According to harmonic transition-state theory on RPBE//rev-vdW-DF2, C₂H₄(ads) → CH₂CH(ads) + H(ads) on the Cu(111) surface (remark: the reactant is unbound in this method, so this means little) has a log10 of the forward rate constant in s⁻¹ (200 °C) of -2.3, a log10 of the forward rate constant in s⁻¹ (300 °C) of 0.3 and a log10 of the forward rate constant in s⁻¹ (400 °C) of 2.2. At the ωB97M-V without VV10//ωB97X-D3(BJ) level, gaseous AlCpCl2 (name: dichloro(cyclopentadienyl)aluminium) shows a dipole moment of 4.08 D. According to r2SCAN ΔSCF on r2SCAN+rVV10 geometries, a surface O atom (bonded to H, Ga and In; donating an H bond to O; 0.3 Å below the adsorbate-free surface's top heavy atom) beside reacted HCl (split into Cl (on Zn) and H (on O)) on bare amorphous InGaZnO4 (coverage 0.86 per nm²) (remark: its lab check passed, but had no case like this; one small patch, and a learned potential made the glass; other products may be lower) has a core-level O 1s binding energy (from the vacuum level of the adsorbate-free surface, calibrated to one measured line) of 538.31 eV, a core-level O 1s binding-energy shift (relative to the substrate's own line) of 2.27 eV, an initial-state part of the O 1s shift (relative to the substrate's own line) of 1.35 eV and a final-state (screening) part of the O 1s shift (relative to the substrate's own line) of 0.92 eV. At the LAK + Landauer transport level, the Ta-terminated rock-salt TaN(111) / L12 Al3Sc(111) junction (listed from the bottom up, matched at 13:4 surface cells, strained by up to 1.6%, each crystal's close-packed rows turned from the last one's by 14°) (remark: the same calculation in r2SCAN missed its lab check on sharp joins of pure metals; an idealized interface) shows a specific resistance of 2.06 fΩ m², a mean electron reflection probability (incident from the lower TaN) of 81.5 %, a mean electron reflection probability (incident from the upper Al3Sc) of 43.9 % and a Landauer conductance per area of 0.3050 ×10¹⁵ S/m². At the hybrid DFT (HSE06) level, interstitial O near the interface of amorphous Al2O3 on amorphous InGaZnO4 (1.5 Å into the amorphous InGaZnO4 from interface 1, bonded to 1 O at charge +2, bonded to 1 Al + 1 Ga at charge -2, Fermi level at the VBM of amorphous InGaZnO4, against O2 molecules) (remark: one site in one model; not checked against measurements) shows a formation energy (charge +2) of -1.12 eV and a formation energy (charge 0) of 1.58 eV. According to rev-vdW-DF2, MoO₂Br₂(ads) → MoO₂Br(ads) + Br(ads) on Mo(110) at a Zn precoverage of 14.3 nm⁻² (supercell area of 1.12 nm²) (remark: this method missed its lab check on clean surfaces' barriers; the barrier may be far too high, as the path may not begin at the reactant's lowest pose; DFT didn't follow the whole path; it binds differently on the clean surface) has an energy of the transition state less that on the clean surface, both relative to the gas of 4.35 eV. At the ωB97M-V//ωB97X-D3(BJ) level, gaseous SnMe2(SiMe3) (name: dimethyl(trimethylsilyl)tin) (remark: not checked against measurements) shows an adiabatic electron affinity of 1.63 eV. At the LC-ωPBE-D3(BJ)/SMD//B3LYP-D4 level, the aqueous cleavage of the B-O bond of [B(OH)2F-OSiH3]⁻ (a cluster model of borosilicate glass) by acid hydrolysis with H3O⁺ (dissociative route in 1 M etchant with 3 extra explicit solvent waters) (remark: this method missed its lab check; the change with temperature is unreliable) shows a log10 of the Eyring rate per bond in s⁻¹ (80 °C, 1 mol/L of etchant) of 6.5 and a log10 of the Eyring rate per bond in s⁻¹ (160 °C, 1 mol/L of etchant) of 6.0. According to DFT-LDA, vacancy-compensated Al-doped Pca2₁ HfO₂, Al on 6.25% of cation sites and vacancies on 1.56% of O sites (polar-phase (001) in-plane lattice, ε∥ = +2%, this phase in its lowest-energy epitaxial orientation, single quasirandom Hf₃₀Al₂O₆₃ supercell) (remark: not checked against measurements) has a calculated band gap (counting any defect levels) of 3.7 eV. According to transition-state theory on optB88-vdW//r2SCAN+rVV10, tetrakis(dimethylamido)hafnium adsorbed on a full inhibitor layer of HCOOH (bound by HCOOH + OH* → CHO2* + H2O; 4.1 per nm²), less one molecule per cell, on a-SiO₂ slab with 4.1 surface OH per nm² (1.45 nm² supercell, gas pressure 10 Pa) (remark: not checked against measurements; one patch of a glass that a learned potential made; the slab has a lower form; with estimated vibrations) has a log10 of the equilibrium fractional coverage by the intact molecule, ignoring reactions (250 °C) of -7.5. At the detailed balance with unit sticking on r2SCAN+rVV10//rev-vdW-DF2 level, AlH₂Cl adsorbed on the Al/Ir termination of IrAl(110) (remark: the same calculation in rev-vdW-DF2 missed its lab check on binding energies; a bond is so stretched that an adsorbate may be little more than its pieces) shows a log10 of the desorption rate constant in s⁻¹ (200 °C) of -27.5, a log10 of the desorption rate constant in s⁻¹ (300 °C) of -19.9 and a log10 of the desorption rate constant in s⁻¹ (400 °C) of -14.5. At the hybrid DFT (HSE06) level, Al on Hf's site in a stack of amorphous HfO₂ between TaN(001) electrodes with 4.8 more O per nm² (mixed N/O site (1 N, 6 O), 2.7 Å from the electrode's outermost plane at interface 1, 8.0×10¹³ cm⁻²) (remark: one site in one model) shows a number of Bader electrons that the electrode gains from the defect of -0.41 and a Bader charge of the Al atom of 2.56 e. According to transition-state theory on optB88-vdW//r2SCAN+rVV10, the reaction [C6H13S]* + Ru(tmm)(CO)3 → [C6H13S]Ru(tmm)(CO)2* + CO (Ru(tmm)(CO)3 = tricarbonyl(trimethylenemethane)ruthenium) at a full inhibitor layer of hexanethiol (bound by HexSH → C6H13S* + ½ H2; 5.6 per nm²) on clean TiN(100) (1.78 nm² supercell, gas pressure 10 Pa) (remark: not checked against measurements; from a constrained structure, not a true saddle; with estimated vibrations) has a log10 of the reaction probability per collision (250 °C) of -68.9. According to CCSD(T)//ωB97X-D3(BJ), the dissociation of WSCl into WS and Cl in the gas phase (remark: not checked against measurements; a ground state's spin is unsure) has a bond dissociation energy at 0 K of 4.57 eV. At the RPBE on rescaled r2SCAN geometries level, a free-standing (112) slab, 1.14 nm thick, of Al₃Ti [I4/mmm] (D022 structure, 5 atomic layers) (remark: this method missed its lab check on elements' work functions) shows a work function of 4.02 eV. According to DFT (r2SCAN), an O atom (bonded to 1 In, 1 Ga and 1 Zn at 1.84 to 2.14 Å) in amorphous In-Ga-Zn-O (In:Ga:Zn = 1:2:1) (non-defective cell, melt-quench realization 2) (remark: such values missed their lab check; a learned potential made the glass) has a quadrupole coupling C_Q of ¹⁷O of 4.85 MHz and a field-gradient asymmetry η of 0.47.